| compound | space group | theory | Debye temperature from elastic constants [K] |
|---|---|---|---|
| ordered TlCl0.5Br0.5 | #99 | DFT-LDA | 156.7 |
| Ga5PAs3Sb | Cm | GFN1-xTB (tight binding) | 280.6 |
| Pb2CGe | #115 | DFT (r2SCAN) | 177.5 |
| InAlO3 | #167 | DFT (PBEsol) | 529.9 |